DFT results

compound  theory  binding energy [meV/Å²]  spacing [Å]  interface dipole [eV]
MgPSe3 on SnS2  r²SCAN+rVV10  11.9  3.54  -0.0397